hybrid DFT (HSE06) run on self-trapped holes (a peroxide at charge +2) in amorphous In-Ga-Zn oxide (In:Ga:Zn = 5:1:3), residing within a few Å of oxygen at the upper edge of the valence band, initially bound to zinc at 1.89 Å and to indium at 2.07, 2.24 and 2.24 Å (remark: a learned potential made the glass; not checked against measurements, and a related check on crystals missed; a single hole may be bound too weakly; one site in one model) finished: effective correlation energy U = -0.69 eV
hybrid DFT (HSE06) run on Si-site vacancy in the interface region of SiO2 on a 4H-SiC(1-100) substrate, d = 1.1 Å into 4H-SiC (interface 2), bonds to 3 C + 1 O (remark: one site in one model; includes a wider rearrangement of the stack; its rebonding leaves an atom further out short of a bond; not converged with the cell's size; a broken-symmetry spin state; this method missed its lab check) finished: defect effective U parameter centered on charge state -2 = 0.58 eV, defect effective U parameter centered on charge state -3 = 1.03 eV
DD-PBE0 run on N on O's site in amorphous Ga-Zn oxide (Ga:Zn = 1:2), at an O site originally bonded to Ga at 1.77 Å, Zn at 1.90 Å, Zn at 1.96 Å (remark: a learned potential made the glass; not checked against measurements, and a related check on crystals missed; a single hole may be bound too weakly; one site in one model) finished: effective correlation energy U = 0.23 eV
HISS run on Ta_Hf point defect close to the interface of amorphous HfO2 on amorphous SiO2, 0.1 Å deep in the a-HfO2 layer measured from interface 2, bonded to 7 O (remark: one site in one model; includes a wider rearrangement of the stack; not converged with the cell's size; the same calculation in HSE06 missed its lab check) finished: defect effective U parameter centered on charge state -1 = 0.55 eV, defect effective U parameter centered on charge state -2 = -0.15 eV, defect effective U parameter centered on charge state -3 = 1.25 eV
TASK run on near-interface Si vacancy in Si2N2O/Si(001), depth 3.5 Å in Si (interface 1), site coordinated by 4 Si (remark: one site in one model; a nearby site is lower; a lower state of another sort isn't counted; a broken-symmetry spin state; the same calculation in HSE06 missed its lab check) finished: defect effective U parameter centered on charge state +1 = 0.40 eV, defect effective U parameter centered on charge state 0 = 0.71 eV, defect effective U parameter centered on charge state -1 = 0.41 eV, defect effective U parameter centered on charge state -2 = 0.47 eV
TASK run on interstitial H near the Al2O3–GaAs(001) interface (As-terminated GaAs), 2.4 Å into the GaAs from interface 2, the lower As-terminated (001) face of GaAs against Al2O3, bonded to 1 As at charge +1, bonded to 1 Ga at charge -1 (remark: one site in one model; its depth differs with its charge; the same calculation in HSE06 missed its lab check) finished: defect effective U parameter centered on charge state 0 = -2.24 eV
HISS run on H_i near the o-Hf0.5Zr0.5O2(100)/a-SiO2 interface, on the a-SiO2 side, 1.8 Å from interface 1, bonds: 1 O at charge +1, 1 Si at charge -1 (remark: one site in one model; the H stays a proton, with its electrons on the stack's own atoms; its depth differs with its charge; the same calculation in HSE06 missed its lab check) finished: defect effective U parameter centered on charge state 0 = -2.98 eV
TASK run on N-for-Si substitution near the SiO2/Si(001) interface, depth 1.4 Å in Si (interface 2), site coordinated by 4 Si (remark: one site in one model; the same calculation in HSE06 missed its lab check) finished: defect effective U parameter centered on charge state 0 = 0.89 eV